First-principles data

| Crystal | Space group | Theory | Calculated lowest direct bandgap [eV] |
|---|---|---|---|
| InGaTe3 | P61 | B1WC | 1.804 |